Calculated properties

We ran transition-state theory on r2SCAN+rVV10 on the reaction Al(iBu)3 → C12H26Al* + H* (by C-H scission; Al(iBu)3 = triisobutylaluminium) at a full inhibitor layer of butanethiol (bound by BuSH → C4H9S* + ½ H2; 5.7 per nm²) on clean (0001) surface of ruthenium (1.57 nm² supercell, gas pressure 10 Pa) (remark: not checked against measurements; from a constrained structure, not a true saddle; the inhibitors move aside, over an unknown barrier; with estimated vibrations) and found that its activation energy for reaction out of the adsorbed state from the Arrhenius equation at 250 °C is 3.33 eV, its log10 of the pre-exponential factor for the reaction from the adsorbed state in s⁻¹ at 250 °C is 13.0, its log10 of the forward rate constant from the adsorbed state (s⁻¹) at 250 °C is -19.1 and its log10 of the reaction probability per surface collision at 250 °C is -32.9.